When Si: the Si(001) surface with 1 Ge and 3 H added, structure 154ac7 is calculated with PBEsol, the E − E$_{initial}$ is -0.37 eV.
We ran PBEsol on HfO2: polar orthorhombic HfO2 with 1 N and 3 H added, and 1 O removed, in charge state −1, structure 6cdb92 and found that its E − E$_{initial}$ is 0.15 eV.